Simulation summary

| compound | symmetry | case | functional | remark | calculated band gap [eV] |
|---|---|---|---|---|---|
| RbK2OsO4 | I-4m2 | (100) surface, 15.8 Å film | hybrid DFT (HSE06) | - | 0.83 |
| SiS | Cmc21 | sheet, 4 layers | MS-B86bl | doubtful: the cells may differ in a second way, such as a distortion that only some of them made, so their differences needn't come from the stated change | 0.53 |
| PtSSe | P3̄m1 | two-dimensional crystal, 2 layers | HSE06+D3(BJ) | - | 1.24 |
| BeZn2Hg2Te5 | Pm | - | LC-ωPBE | - | 5.78 |
| (110) Mn₂FeGe surface | F4̄3m | 8.0 Å film | hybrid DFT (HSE06) | - | 0.00 |
| γ''-iron mononitride | - | - | AM05 | - | 0.00 |
| NiV₂Se₆ | C2/m | two-dimensional crystal, 1 layer | rVV10 | - | 0.00 |
| (100) CuFeSb surface | P4/nmm | 5.8 Å film | hybrid DFT (HSE06) | - | 0.00 |